Calculated properties

near-interface N dangling bond back-bonded to two Si for Si$_3$N$_4$ on polar Al$_{0.25}$Ga$_{0.75}$N faces, 2.4 Å into the amorphous Si3N4 from interface 2, the N face, (000-1), of Al0.25Ga0.75N against Si3N4, total charge 0, reaction: N• + H2 → N-H + H / HSE06 + transition-state theory with a kT/h prefactor (remark: one path at one site in one model; the released atom ends up bonded, not free; not checked against measurements) / log10 of the zero-point-corrected forward rate per second (at 125 °C) 2.7 / log10 of the zero-point-corrected forward rate per second (at 400 °C) 7.1
Si dangling bond bonded to two Si atoms and one O atom near the SiO$_2$/strained Si$_{0.75}$Ge$_{0.25}$(001) interface, Si$_{0.75}$Ge$_{0.25}$ at the in-plane lattice constant of Si, 0.7 Å into the Si0.75Ge0.25 from interface 2, total charge 0, reaction: Si• + H2 → Si-H + H / HISS + transition-state theory with a kT/h prefactor (remark: one path at one site in one model; the released atom ends up bonded, not free; the same calculation in HSE06 missed its lab check) / log10 of the zero-point-corrected forward rate per second (at 125 °C) 6.7 / log10 of the zero-point-corrected forward rate per second (at 400 °C) 9.5 / log10 of the zero-point-corrected reverse rate per second (at 125 °C) 7.0 / log10 of the zero-point-corrected reverse rate per second (at 400 °C) 9.6
As dangling bond, one As, one Ga and one In backbond, near the Al$_2$O$_3$/In$_{0.5}$Ga$_{0.5}$As(001) interface with As-terminated In$_{0.5}$Ga$_{0.5}$As, 1.3 Å into the In0.5Ga0.5As from interface 1, the upper As-terminated (001) face of In0.5Ga0.5As against Al2O3, total charge 0, reaction: As-H → bare As + H in a nearby bond / RPBE + transition-state theory with a kT/h prefactor (remark: one path at one site in one model; the bonds that change differ from those named; a higher saddle may be missing; not checked against measurements) / log10 of the zero-point-corrected forward rate per second (at 125 °C) 1.2 / log10 of the zero-point-corrected forward rate per second (at 400 °C) 6.2 / log10 of the zero-point-corrected reverse rate per second (at 125 °C) 5.5 / log10 of the zero-point-corrected reverse rate per second (at 400 °C) 8.8
regular Hf-O bond near the interface of amorphous HfO2 on monolayer WSe2, 2.4 Å into the amorphous HfO2 from interface 1, total charge 0, reaction: Hf-O + H2O → Hf-OH + H-O / HSE06+D3(BJ) + transition-state theory with a kT/h prefactor (remark: one path at one site in one model; not checked against measurements) / log10 of the zero-point-corrected forward rate per second (at 125 °C) 0.8 / log10 of the zero-point-corrected forward rate per second (at 400 °C) 6.0
carbon dangling bond with three silicon back bonds near the interface between SiO$_2$ and the polar surfaces of 4H-SiC, 0.8 Å into the 4H-SiC from interface 2, the C face, (000-1), of 4H-SiC against SiO2, total charge 0, reaction: C• + H2O → C-OH + H / RPBE + transition-state theory with a kT/h prefactor (remark: one path at one site in one model; not checked against measurements) / log10 of the zero-point-corrected forward rate per second (at 125 °C) -12.0 / log10 of the zero-point-corrected forward rate per second (at 400 °C) -1.6 / log10 of the zero-point-corrected reverse rate per second (at 125 °C) 3.5 / log10 of the zero-point-corrected reverse rate per second (at 400 °C) 7.5
silicon dangling bond with three oxygen back bonds near the interface between SiO$_2$ and Si(001) (model 4), 3.3 Å into the amorphous SiO2 from interface 1, total charge 0, reaction: Si• + H2 → Si-H + H / HISS + transition-state theory with a kT/h prefactor (remark: one path at one site in one model; the same calculation in HSE06 missed its lab check) / log10 of the zero-point-corrected forward rate per second (at 125 °C) 7.7 / log10 of the zero-point-corrected forward rate per second (at 400 °C) 10.0
missing O atom near the interface of amorphous SiO$_2$ with amorphous InGaZnO$_4$, 1.3 Å into the amorphous InGaZnO4 from interface 1, total charge +1, reaction: H in the O vacancy → the vacancy + H on a nearby anion / HISS + transition-state theory with a kT/h prefactor (remark: one path at one site in one model; not checked against measurements) / log10 of the zero-point-corrected forward rate per second (at 125 °C) -9.1 / log10 of the zero-point-corrected forward rate per second (at 400 °C) 0.1
ordinary oxygen site in the vicinity of the interface of amorphous HfO$_2$ on amorphous In$_3$GaZn$_2$O$_8$, 3.4 Å into the amorphous HfO2 from interface 1, total charge +1, reaction: among the atoms of O-H, a step that breaks O-H and forms Zn-O and O-H / r²SCAN + transition-state theory with a kT/h prefactor (remark: one path at one site in one model; a more direct path may be much lower; may include a change elsewhere in the stack; not checked against measurements) / log10 of the zero-point-corrected forward rate per second (at 125 °C) -1.6 / log10 of the zero-point-corrected forward rate per second (at 400 °C) 4.5 / log10 of the zero-point-corrected reverse rate per second (at 125 °C) -1.9 / log10 of the zero-point-corrected reverse rate per second (at 400 °C) 4.4